Computed values

r2SCAN+rVV10 run on amorphous B40Na30Si30 oxide (remark: a learned potential made the glass) finished: density = 2.230 g/cm³, Young's modulus = 41.8 GPa, mean coordination of the cations = 4.03, mean bond length = 1.858 Å, formation energy = -2.62 eV/atom
r2SCAN+rVV10 run on amorphous Si71Ca21Al8 oxide (remark: a learned potential made the glass) finished: density = 2.490 g/cm³, Young's modulus = 66.5 GPa, mean coordination of the cations = 4.40, mean bond length = 1.852 Å, formation energy = -3.08 eV/atom
r2SCAN+rVV10 run on amorphous Zr57Al27Y16 oxynitride with 10% N (remark: a learned potential made the glass) finished: density = 5.079 g/cm³, Young's modulus = 146 GPa, mean coordination of the cations = 5.96, mean bond length = 2.112 Å, formation energy = -3.38 eV/atom
r2SCAN+rVV10 run on amorphous In54Sn46 oxide (remark: a learned potential made the glass) finished: density = 6.731 g/cm³, Young's modulus = 115 GPa, mean coordination of the cations = 5.79, mean bond length = 2.119 Å, formation energy = -1.77 eV/atom
r2SCAN+rVV10 run on a-AlSiBOxNy (Al:Si:B = 47:28:25, O:N = 81:19) (remark: a learned potential made the glass) finished: density = 2.542 g/cm³, Young's modulus = 93.7 GPa, mean coordination of the cations = 3.90, mean bond length = 1.689 Å, formation energy = -2.54 eV/atom
r2SCAN+rVV10 run on a-Ti₀.₅₂La₀.₂₈Al₀.₂O₁.₇₆ (remark: a learned potential made the glass) finished: density = 4.657 g/cm³, Young's modulus = 106 GPa, mean coordination of the cations = 5.95, mean bond length = 2.136 Å, formation energy = -3.47 eV/atom
r2SCAN+rVV10 run on a-Mg₀.₂₇Sn₀.₂₅Zn₀.₂₅Al₀.₂₃O₁.₃₆₅ (remark: a learned potential made the glass) finished: density = 4.828 g/cm³, Young's modulus = 119 GPa, mean coordination of the cations = 4.87, mean bond length = 1.985 Å, formation energy = -2.33 eV/atom
r2SCAN+rVV10 run on amorphous Sb28Ge5Se67 (remark: a learned potential made the glass) finished: density = 4.971 g/cm³, Young's modulus = 19.7 GPa, mean bond length = 2.571 Å, formation energy = -0.144 eV/atom
r2SCAN+rVV10 run on a-HfSrOxNy (Hf:Sr = 72:28, O:N = 82:18) (remark: a learned potential made the glass) finished: density = 8.026 g/cm³, Young's modulus = 106 GPa, mean coordination of the cations = 6.06, mean bond length = 2.254 Å, formation energy = -3.24 eV/atom
r2SCAN+rVV10 run on a-Zn₀.₆In₀.₂Sn₀.₂O₁.₃ (remark: a learned potential made the glass) finished: density = 6.224 g/cm³, Young's modulus = 105 GPa, mean coordination of the cations = 4.86, mean bond length = 2.052 Å, formation energy = -1.66 eV/atom
r2SCAN+rVV10 run on a-As₇In₁₆Se₇₇ (remark: a learned potential made the glass) finished: density = 4.882 g/cm³, Young's modulus = 20.9 GPa, mean coordination = 2.80, mean bond length = 2.562 Å, formation energy = -0.185 eV/atom
r2SCAN+rVV10 run on Ta₁₇.₅Ti₁₀.₂Sr₄.₁O₆₈.₂ glass (remark: a learned potential made the glass) finished: density = 6.424 g/cm³, Young's modulus = 94.3 GPa, mean coordination of the cations = 6.03, mean bond length = 2.077 Å, formation energy = -3.17 eV/atom
r2SCAN+rVV10 run on a-S₃₇Sb₂₆Se₃₇ (remark: a learned potential made the glass) finished: density = 4.225 g/cm³, Young's modulus = 17.4 GPa, mean bond length = 2.475 Å, formation energy = -0.0662 eV/atom
r2SCAN+rVV10 run on amorphous Hf77La23 oxynitride with 5% N (remark: a learned potential made the glass) finished: density = 8.568 g/cm³, Young's modulus = 122 GPa, mean coordination of the cations = 6.39, mean bond length = 2.207 Å, formation energy = -3.63 eV/atom
r2SCAN+rVV10 run on a-Si₀.₇₇Zr₀.₂₃O₂ (remark: a learned potential made the glass) finished: density = 2.885 g/cm³, Young's modulus = 70.6 GPa, mean coordination of the cations = 4.35, mean bond length = 1.746 Å, formation energy = -3.10 eV/atom
r2SCAN+rVV10 run on a-La₀.₃₁Al₀.₀₇Te₀.₆₂O₁.₈₁ (remark: a learned potential made the glass) finished: density = 5.530 g/cm³, Young's modulus = 48.7 GPa, mean coordination of the cations = 5.01, mean bond length = 2.204 Å, formation energy = -2.05 eV/atom